{"compound": "Ga2AlN3", "space_group": "Cc", "system": "Cd substituting for Al, 1 in 6", "method": "GGA-PBEsol", "energy of substitution [eV]": 5.77}
{"compound": "Mg₅Rh₆P (magnesium rhodium phosphide)", "space_group": "#12", "system": "Ni substituting for Rh (Ni_Rh) (13-fold site), site fraction 1/12", "method": "r²SCAN", "energy of substitution [eV]": 0.63}
{"compound": "FeBi₂HfO₆ (iron bismuth hafnium oxide)", "space_group": "#14", "system": "Sn substituting for Bi (Sn_Bi), site fraction 1/8", "method": "HSE", "remark": "doubtful: it includes the strain energy of another functional's geometry", "energy of substitution [eV]": 0.27}
{"compound": "pyrite-type PdN₂", "space_group": "#205", "system": "Al substituting for Pd (Al_Pd), site fraction 1/16", "method": "GGA-PBEsol", "remark": "doubtful", "energy of substitution [eV]": -2.23}
{"compound": "TiO2-II", "space_group": "Pbcn", "system": "Co substituting for Ti, 1 in 8", "method": "GGA-PBEsol", "remark": "doubtful", "energy of substitution [eV]": 7.34}
{"compound": "Mo₃Cu₄Al₄ intermetallic", "space_group": "#8", "system": "Co substituting for Cu (Co_Cu) (site 4 of 4), site fraction 1/12", "method": "HSE", "energy of substitution [eV]": 0.54}
{"compound": "LiNbO2", "space_group": "P63/mmc", "system": "V substituting for Nb, 1 in 8", "method": "GGA-PBEsol", "energy of substitution [eV]": 0.32}
{"compound": "Sr₂CaPt₄Ga₃ intermetallic", "space_group": "#21", "system": "Au substituting for Pt (Au_Pt) (site 3 of 3), site fraction 1/12", "method": "BEEF-vdW", "remark": "doubtful: it includes the strain energy of another functional's geometry", "energy of substitution [eV]": 0.43}
{"compound": "La₂Ag₃InAl₄ intermetallic", "space_group": "#115", "system": "Cd substituting for Ag (Cd_Ag) (5-fold site), site fraction 1/12", "method": "PET-OMAD-S (machine-learned potential)", "energy of substitution [eV]": 0.32}
{"compound": "CuAs₇PS₇Br", "space_group": "#14", "system": "Te substituting for Br (Te_Br), site fraction 1/4", "method": "HSE06+D3(BJ)", "energy of substitution [eV]": 2.46}
{"compound": "Ta₄W₃ intermetallic", "space_group": "#166", "system": "Nb substituting for Ta (Nb_Ta) (next to 5 Ta and 3 W), site fraction 1/16", "method": "optB86b-vdW", "remark": "doubtful: it includes the strain energy of another functional's geometry", "energy of substitution [eV]": -0.01}
{"compound": "kesterite Cu₂ZnSnS₄", "system": "Cd substituting for Sn (Cd_Sn), site fraction 1/4", "method": "PET-MAD-S 1.6 (machine-learned potential)", "energy of substitution [eV]": 0.25}
{"compound": "SrP (strontium phosphide)", "space_group": "#189", "system": "Se substituting for P (Se_P) (site 1 of 2), site fraction 1/18", "method": "MS1", "remark": "doubtful: it includes the strain energy of another functional's geometry", "energy of substitution [eV]": -0.34}
{"compound": "Ca₂VO₃ (calcium vanadium oxide)", "space_group": "#71", "system": "Cl substituting for O (Cl_O) (site 1 of 2), site fraction 1/24", "method": "HSE", "energy of substitution [eV]": 5.22}
{"compound": "Sr₂CuO₃ (strontium copper oxide)", "space_group": "#71", "system": "La substituting for Sr (La_Sr), site fraction 1/10", "method": "HSE", "energy of substitution [eV]": -1.91}
{"compound": "Sr2CaInN", "space_group": "P4/mmm", "system": "Ba substituting for Sr, 1 in 12", "method": "PET-OMat-S (machine-learned potential)", "energy of substitution [eV]": 0.38}